DFT results

Within the study of doping limits (r²SCAN+rVV10, against HSE06's band edges), As₂Be₂Ca in P-3m1 is found to have a VBM-referenced Fermi energy at the hole-doping limit of -1.17 eV and an n-type doping limit (E_CBM − EF) of 0.11 eV.

Ba₂O₇Pa₂ in Fd-3m (ion: Cu, by: interstitial) was studied in the learned potential PET-MAD (on structures that it relaxed and DFT didn't), where its Cu interstitial migration barrier (MLIP) equals 2.17 eV and its 3D migration barrier of interstitial Cu (machine-learning potential) equals 2.17 eV.

Within our DFT code (PBEsol), Si: the Si(001) surface with 2 C and 1 O added, structure f3a5b4 is found to have an E_rel (start = 0) of -0.76 eV.

Hf on nitride planes Al·Al·Al·Al·Al·Al·Al·Al·Al·Al·Al·Al·Al·Al on GaN at −2.4% strain, In in channel plane 4 was studied in our DFT code (LDA) (remark: planes in order from the GaN), where its sheet carrier density equals 39.1 10¹²/cm², its avg. barrier height equals 1.65 eV, its min. buckling of a nitride atomic layer equals 0.58 angstrom, its 2DEG depth equals 7.62 angstrom and its subband energy separation equals 1.12 eV.

Within r²SCAN+rVV10, alpha-tin monoselenide is found to have a computed min. direct gap of 1.13 eV. As measured, it has a smallest direct gap of 1.3 eV.

Ba2InSbO6 in Fm-3m was studied in r²SCAN, where its mass per unit volume equals 7.08 g/cm³, its energy relative to competing phases equals -73 meV atom⁻¹ and its cohesive energy equals 5.02 eV/atom. Experiment gives Ba2InSbO6 (tetragonal) a density of 7.33 g/cm³.

GaSbO4 in P-421m was studied in optB86b-vdW, where its mean atomic volume equals 11.1 Å3/atom.

DyMg₃ in Fm-3m was studied in r²SCAN, where its mass per unit volume equals 4.05 g/cm³, its energy relative to competing phases equals -17 meV atom⁻¹ and its total density of states (TDOS) at EF equals 0.46 per eV per atom.

BaBiY in I4/mmm was studied in GGA-PBE, where its mass per unit volume equals 6.32 g/cm³, its energy relative to competing phases equals 36 meV atom⁻¹, its cohesive energy equals 3.59 eV/atom and its total density of states (TDOS) at EF equals 0.93 per eV per atom.

Within VASP (PBE, initial state), the Cl–Si(O)–Si–Br dimer is found to have a shift in 2p binding energy of the Si atom on the right of 0.47 eV.

Within r²SCAN, B₂Co₂Dy in I4/mmm is found to have a mass per unit volume of 8.61 g/cm³, an energy relative to competing phases of -45 meV atom⁻¹ and a total density of states (TDOS) at EF of 0.28 per eV per atom.

Within a fit to the RPA's screening (on r²SCAN's bands), ordered Cs₀.₅Li₀.₅Cl in P4/nmm is found to have a reciprocal screening length of 1.24 Å⁻¹.

Within r²SCAN, Ge₂IrPr in Immm is found to have a ΔHf of -0.86 eV/atom.

the Sr point defect in the Al₄Ga₂₆In₆N₃₆ host was studied in HSE06 multiphonon capture (equal parabolas, linear coupling) plus radiative capture, where its decimal logarithm of the coefficient of hole capture equals -7.01 cm³/s.

Li2SnS3 in Imm2 was studied in r²SCAN+rVV10, where its computed energy gap equals 1.96 eV. Experiment gives Li2SnS3 (monoclinic, C2/c) a band gap of 2.38 eV.

ordered Mg₀.₂₅Cd₀.₇₅Te in P-43m was studied in r²SCAN+rVV10, where its mass per unit volume equals 5.28 g/cm³, its energy relative to competing phases equals 86 meV atom⁻¹ and its cohesive energy equals 2.54 eV/atom.